| Formula | Case | Functional | Remark | ¹⁷O NMR quadrupolar coupling parameter C_Q [MHz] |
|---|---|---|---|---|
| amorphous InGaZnO4 (a-InGaZnO4) | O atom (bonded to 4 In; 3.36 Å from the defect) at interstitial H (charge -1; as a hydroxyl; nearest metals Zn at 2.3 Å, In at 2.4 Å, Zn at 2.4 Å, Zn at 2.5 Å and Zn at 2.8 Å) | HSE06 on r²SCAN geometries | such values missed their lab check; a learned potential made the glass; it may ionize in a larger cell; metals trap two of the electrons, and in HSE06 such forms are almost never as stable as charge +1; includes a lasting rearrangement of the glass | 2.52 |